| Crystal | Space group | Functional | Result |
|---|---|---|---|
| cubic MnBa4Sb3O12 | Im-3m, No. 229 | r²SCAN+U | Ba RMS displacement per axis at 298 K 0.080 Å; Mn RMS displacement per axis at 298 K 0.072 Å; Sb RMS displacement per axis at 298 K 0.054 Å; O RMS displacement per axis at 298 K 0.093 Å |
| monoclinic Li3SbO4 (lithium orthoantimonate) | P2/c, No. 13 | r²SCAN | Li RMS displacement per axis at 298 K 0.119 Å; Sb RMS displacement per axis at 298 K 0.060 Å; O RMS displacement per axis at 298 K 0.079 Å |